Calculated properties

1. Cs3Rb5Se4 [Pm]: HISS+SOC mean atomic volume 41.7 Å³/atom
2. NaYBi2O6 [R3]: BLYP computed bandgap energy 0.72 eV
3. monoclinic BaO₄ [C2/c, no. 15]: DFT (r2SCAN) E_form -1.11 eV per atom
4. Zn2PtO4 [Cmmm]: MACE-MPA-0 (machine-learned potential) mean atomic volume 11.9 Å³/atom
5. hexagonal Ru₃ScB₂ [P6/mmm, no. 191], at the lattice parameters of LuRu₃B₂: DFT (LDA) DOS within ~0.2 eV of EF 0.634 states/eV per atom
6. tetragonal PdTa [P4/nmm, no. 129], +0.8% [100] uniaxial strain: MS-B86bl mean atomic volume 16.3 Å³/atom
7. rhombohedral SnCdPb₂Te₄ [R3m, no. 160], -1% [0001] uniaxial strain: SevenNet-l3i5 (machine-learned potential) (remark: without LO-TO splitting) maximum zone-center phonon frequency (no LO-TO splitting) 120 cm-1
8. hexagonal Sn₂Rh₃Y [P6mm, no. 183]: DFT-PBEsol intrinsic resistivity at 300 K 9.9 micro-ohm cm
9. monoclinic Sn₃Sr₂O₈ [C2/m, no. 12]: MACE-MPA-0 (machine-learned potential) Voigt–Reuss–Hill shear modulus 41.27 GPa, Young's modulus (Voigt–Reuss–Hill average) 108.9 GPa, Γ-point frequency of the computational cell's topmost phonon branch 567.4 cm-1, Poisson's ratio from the Hill-averaged bulk and shear moduli 0.319, longitudinal acoustic velocity (polycrystalline average) 5.337 km s⁻¹, transverse wave speed cT in a polycrystalline solid 2.750 km s⁻¹
10. tetragonal ordered Hf₀.₅Ti₀.₅Zn [P4mm, no. 99]: hybrid DFT (HSE06) (remark: without LO-TO splitting) maximum zone-center phonon frequency (no LO-TO splitting) 252 cm-1
11. cubic ZnCu₂Ti [F4̄3m, no. 216]: hybrid DFT (HSE06) DOS within ~0.2 eV of EF 0.321 states/eV per atom, ⟨vF⟩ 5.203 10⁵ m/s
12. tetragonal B₅N₂P₂As [I4̄m2, no. 119], under 5 GPa pressure: DFT-PBEsol (remark: without LO-TO splitting) maximum zone-center phonon frequency (no LO-TO splitting) 935 cm-1